Computed values

According to r²SCAN+rVV10, the (01-12) surface of LiAuF6 in R-3 has a semilocal ionisation energy of 9.99 eV and a semilocal electron affinity of 7.37 eV. At the r²SCAN+rVV10 level, a (0 0 1)-oriented surface of Zn8SnS8Cl4 in P-42m shows a semilocal ionisation energy of 7.16 eV and a semilocal electron affinity of 4.78 eV. According to r²SCAN+rVV10, a (0001)-oriented surface of PuB6O12 in R-3 has a semilocal ionisation energy of 7.23 eV and a semilocal electron affinity of 6.34 eV. According to r²SCAN, the (100) surface of Cs3TlPb4O6 in P21/m (remark: about 1.0 eV less on a face of like energy) has a semilocal ionisation energy of 4.30 eV and a semilocal electron affinity of 1.65 eV. According to r²SCAN+rVV10, the (112) surface of Ba3AlHO4 in I4/mcm (atoms: as cut) has a semilocal ionisation energy of 2.49 eV and a semilocal electron affinity of -1.66 eV. At the r²SCAN level, the (001) surface of Ra3BaSrO(O2)4 in P4/nmm shows a semilocal ionisation energy of 4.39 eV and a semilocal electron affinity of 1.46 eV. At the r²SCAN+rVV10 level, a (1 1 1)-oriented surface of cesium rubidium telluride (CsRbTe) in F-43m (remark: from the mean of two faces 0.5 eV apart) shows a semilocal ionisation energy of 3.29 eV and a semilocal electron affinity of 1.18 eV. At the r²SCAN+rVV10 level, a (0 0 1)-oriented surface of Rb4Y2ZnHfO8 in Cmce (remark: the crystal distorts in a learned potential) shows a semilocal ionisation energy of 1.13 eV and a semilocal electron affinity of -2.50 eV. According to r²SCAN, a (0001)-oriented surface of LiTlBa2Mg4W2O8(PO4)4 in R3 has a semilocal ionisation energy of 9.51 eV and a semilocal electron affinity of 6.88 eV. According to r²SCAN, a (01-12)-oriented surface of yttrium silver oxide (YAgO2) in R-3m (against: InP) has a semilocal ionisation energy of 5.39 eV and a semilocal electron affinity of 2.53 eV. At the r²SCAN level, a (1 2 -1)-oriented surface of radium tin oxide (RaSn2O5) in P-1 (remark: about 0.9 eV more on a face of like energy) shows a semilocal ionisation energy of 5.82 eV and a semilocal electron affinity of 2.83 eV. At the r²SCAN level, a (0 0 1)-oriented surface of rubidium lithium oxide (RbLiO) in P4/nmm shows a semilocal ionisation energy of 1.30 eV and a semilocal electron affinity of 0.26 eV. According to r²SCAN+rVV10, a (0 0 1)-oriented surface of AcPS in Pnma (remark: about 1.5 eV less on a face of like energy) has a semilocal ionisation energy of 4.82 eV and a semilocal electron affinity of 4.26 eV. According to r²SCAN+rVV10, a (2 1 0)-oriented surface of magnesium boride (MgB4) in Pnma (remark: about 1.6 eV less on a face of like energy) has a semilocal ionisation energy of 3.82 eV and a semilocal electron affinity of 3.39 eV. According to r²SCAN+rVV10, a (0 0 1)-oriented surface of AlPO4 in P-1 has a semilocal ionisation energy of 8.64 eV and a semilocal electron affinity of 2.46 eV. At the r²SCAN+rVV10 level, the (10-10) surface of NaTlF4 in P63mc (against: Si) shows a semilocal ionisation energy of 9.47 eV and a semilocal electron affinity of 6.28 eV.